Simulation summary

formula  space group  case  functional  remark  result
m-zirconia  -  (N(O) + Cl(O)) complex, charge +1, spin 1/2, on the O site with 3 Zr at a mean 2.09 Å and the O site with 3 Zr at a mean 2.09 Å, about C1 symmetry, nucleus: Zr with 5 O at 2.05 to 2.19 Å, 1 N at 2.23 Å and 1 Cl at 2.45 Å, 2.23 Å from the atom with the most spin  PBEsol on HSE06 geometries  this charge is never the stable one  quadrupole coupling eQVzz/h of ⁹¹Zr -30.2 MHz; net spin on the atom (in its Voronoi cell) -0.009 electrons
A-type lanthanum oxide  -  (V(O) + Zr(La)) complex, charge 0, spin 1/2, on the O site with 4 La at a mean 2.39 Å, about Cs symmetry, nucleus: Zr with 4 O at 2.06 to 2.24 Å, part of the defect and with the most spin  PBEsol on HSE06 geometries  not checked against measurements; this charge is never the stable one  quadrupole coupling eQVzz/h of ⁹¹Zr -72.2 MHz
ordered Hf0.5Zr0.5O2  Pc  (V(O) + W(Hf)) complex, polar orthorhombic phase, Hf and Zr in alternate (001) planes, charge 0, spin 1, on the O site with 2 Hf and 2 Zr at a mean 2.19 Å, about C1 symmetry, nucleus: Zr with 6 O at 2.04 to 2.36 Å, 3.3 Å from the atom with the most spin  DD-PBE0 on HSE06 geometries  not checked against measurements  quadrupole coupling eQVzz/h of ⁹¹Zr -24.8 MHz
zirconium silicate  I41/amd  (F(O) + Al(Si)) complex, charge -1, spin 1/2, about Cs symmetry, nucleus: Zr with 7 O at 2.16 to 2.34 Å and 1 F at 2.25 Å, with the most spin  DD-PBE0 on HSE06 geometries  not checked against measurements  quadrupole coupling eQVzz/h of ⁹¹Zr -53.8 MHz
aluminum nitride  -  (Zr(Al) + Hf(Al)) complex, charge +1, spin 1/2, about C1 symmetry, nucleus: Zr with 4 N at 2.04 to 2.10 Å, part of the defect and with the most spin  r2SCAN on HSE06 geometries  not checked against measurements  quadrupole coupling eQVzz/h of ⁹¹Zr 37.6 MHz